uncovered (0001) face of cobalt, surface Co atom (bonded to 9 Co, and to C of the adsorbate; level with the adsorbate-free surface's top heavy atom; one of 8 alike) beside the adsorbed product of the step AlMe* → Al* + Me* (earlier: AlMe3 monomer dissociates at its bond to Me, then the fragment gives Me to the face), areal coverage of 1.19 per square nanometer
functional: r²SCAN ΔSCF on r²SCAN+rVV10 geometries
remark: its lab check passed, but had no case like this; the product may have lower forms; about the mean of a spin-split line
Co 2p3/2 BE shift from the substrate signal: -0.06 eV
initial-state contribution to the substrate-referenced cobalt 2p3/2 binding-energy shift: -0.07 eV
final-state contribution to the Co 2p3/2 core-level shift relative to the substrate peak: 0.01 eV

clean CoSi₂(111) with the surface stacking sequence Si/Co/Si, surface Co atom (bonded to 7 Si, and to Ru of the adsorbate; 0.7 Å below the adsorbate-free surface's top heavy atom) beside intact adsorbed RuO4, areal coverage of 0.91 per square nanometer
functional: PBEsol ΔSCF on r²SCAN+rVV10 geometries
remark: its lab check passed, but had no case like this; partly dissociated, with a bond stretched by over 18%; may be in another magnetic state; at best metastable, as a reacted form is lower; a bond of the surface opens
Co 2p3/2 BE shift from the substrate signal: -0.14 eV